DFT results

compound  space group  case  method  remark  result
SrVSi₂O₇  P2₁/m  Nb_V, 1 in 4  r2SCAN+rVV10  doubtful: the run may have ended in a false, metastable or unconverged electronic or spin state  net spin moment of the cell 4 μB
Mg₂NbPd₃  P4/mmm  (101) slab, 8.5 Å film  r2SCAN meta-GGA  -  mean distance to the nearest neighbour 2.675 Å; distance between the film's outermost nuclei 7.754 Å; shortest distance between two atoms 2.638 Å
Ba₄N₂FBr  R3̄m  -  DFT (PBEsol)  -  theoretical widest gap near the Fermi level 0.912 eV; theoretical gap between filled and empty levels 0.912 eV
Na₃VBr₆  C2  (100) slab, 13.4 Å film  r2SCAN meta-GGA  -  mean distance to the nearest neighbour 2.641 Å; distance between the film's outermost nuclei 13.21 Å; shortest distance between two atoms 2.446 Å
MgZrRh  Pnma  (001) slab, 4.1 Å film  HSE06 hybrid DFT  -  density of states within about 0.2 eV of the Fermi level 0.607 states/eV per atom
Bi2O2S  Pnnm  (100) surface, 3.8 Å film  SOGGA  -  electron affinity 3.3 eV
Sr9Sn3O2  P-3m1  Sb substituting for Sn (site 2 of 2), 1 in 6  r2SCAN+SOC  -  theoretical gap between filled and empty levels 0.000 eV
SiC₂N₄  Pn3̄m  Ru_Si, 1 in 8  HSE06 hybrid DFT  -  substitution energy 6.4 eV